| Crystal | Space group | Theory | Formation energy [eV/atom] |
|---|---|---|---|
| TiZn3Si | P4/nmm, tetragonal | DFT (r2SCAN) | -0.22 |
| NiPdCu6Be | I4mm | DFT (r2SCAN) | -0.11 |
| ZnPt3O7 | Pnma | r²SCAN+U | -0.87 |
| Bi2OF4 | R-3m, rhombohedral | r²SCAN+rVV10 | -2.27 |
| Ga2GeTe4 | I4 | r²SCAN+rVV10 | -0.20 |
| Mg3Nb2O8 | C2/m, monoclinic | DFT (r2SCAN) | -2.95 |
| SbP | Cmc21 | r²SCAN+D4 | 0.09 |
| CdGa20P20S | P3, trigonal | r²SCANh | -0.54 |
| La3BeTiTe3S4 | P63 | DFT (r2SCAN) | -1.77 |
| YGe2 | I4_1/amd, tetragonal | DFT (r2SCAN) | -0.57 |
| Lu5Y5Ni4Pt4Cu2Pb2Sb8 | I-4 | DFT (r2SCAN) | -1.00 |
| ordered Zr0.5Ti0.5Te2 | P-3m1, trigonal | r²SCAN+D4 | -0.94 |
| ordered In0.5Ga1.5O3 | R3, rhombohedral | DFT (r2SCAN) | -1.97 |
| Au3Cr7O12 | P-31m, trigonal | r²SCAN+U | -1.89 |
| Sn2TaSe2 | Fmm2 | r²SCAN+rVV10 | -0.48 |
| PrAgO2 | R-3m | r²SCAN+rVV10 | -2.28 |